* C-type Y<sub>2</sub>O<sub>3</sub>, vacancy–hydrogen complex (V<sub>Y</sub>–H<sub>i</sub>), C1 geometry, q = -2: DFT-r2SCAN H–O bond length at the defect 0.975 Å, H···O distance from the defect H atom to the nearest acceptor it points toward 2.25 Å, net μ<sub>spin</sub> 0 Bohr magnetons
* cubic InP in F-43m, sulfur–hydrogen complex (S<sub>P</sub>–H<sub>i</sub>), lowest formation energy configuration for each q: DFT-HSE06 lowest principal value of the force dipole tensor at defect charge q = 0 (positive when it dilates the crystal) 2.2 eV, median of the three elastic dipole tensor eigenvalues for the defect with charge 0 (positive when the crystal tends to expand) 2.2 eV, elastic dipole tensor, max. principal value (q = 0, > 0 for expansion) 3.4 eV